Experimentally, NiO (Fm-3m) has an ordered moment of 2 μB (for Ni, bulk). vdW-DF predicts that NiO in I4/mmm has a density of states N(E) averaged over approximately EF ± 0.4 eV of 0.492 states/eV per atom, a spin polarization P close to the Fermi level of -11.02 % and a maximum spin magnetic moment on a single atom of 1.536 μB.